* [In(C9H6NO)(H2O)4]2+ cation in aqueous media, octahedral, singlet, ligand bound by 1 phenolic O and 1 ring N; ligand, in any protonation state: 8-hydroxyquinolinate: ωB97M-V/SMD//B3LYP-D4 with no outer waters (remark: a structure keeps a stray imaginary mode) Wiberg bond order from In to the ligand's phenolic O 0.44, Wiberg bond index (WBI) for In–N(ligand ring) 0.39, lowest In–H2O bond order (Wiberg) 0.29, highest WBI among the In–H2O bonds 0.31